compound	system	theory	remark	silicon-hydrogen bond length, charge state 0 [Å]	silicon–hydrogen harmonic stretching wavenumber, charge state 0 [cm⁻¹]	anharmonic ν̃(Si–H) stretch, charge state 0 [cm⁻¹]	harmonic Si-D stretch wavenumber at charge state 0 [cm⁻¹]	anharmonic fundamental Si–²H stretch wavenumber, charge state 0 [cm⁻¹]
Si dangling bond (backed by three O) with added H near the interface of SiO2 on Si(001) (model 2)	2.6 Å into the amorphous SiO2 from interface 1	r2SCAN	one site in one model; this method missed its lab check	1.465	2322	2260	1671	1639